Computed values

Compound	Method	d(Ru–N) of the new bond in the first product [angstrom]	Mayer bond order (MBO) of the newly formed Ru–N bond in the first product	Hirshfeld charge of Ru in the first product [e]	new H–F bond length in the second product [angstrom]	Mayer bond index for the H-F bond formed in the second product
gas-phase reaction RuOF4 + (CH3)3CNH2 → RuO((CH3)3CNH)F3 + HF	ωB97X-D3(BJ)	1.81	1.24	0.90	0.93	0.97